At the r2SCAN+rVV10 level, an inhibitor layer of aniline (bound by aniline → C6H6N* + ½ H2) on pristine TiN(100) (1.78 nm² cell, 0.6 molecules per nm²) (remark: its electronic state is in doubt) shows a mean length of the N-Ti bonds to the surface of 2.09 Å, a mean length of the C-Ti bonds to the surface of 2.66 Å, a mean Bader charge of a molecule's largest adsorbed fragment of -0.68 e and a change in the cell's dipole moment from the uninhibited surface (positive if its positive end points outward) of -0.28 e Å.